Formula; Space group; Case; Method; Remark; Energy measured from that of the C2 ordering with an unlike-pair fraction of 75% [meV per atom]
Ge1 O4 Si1; P1, no. 1; P1 order with 50% unlike pairs; SevenNet-l3i5 (machine-learned potential); doubtful: the cells may differ in a second way, such as a distortion that only some of them made, so their differences needn't come from the stated change; -13.54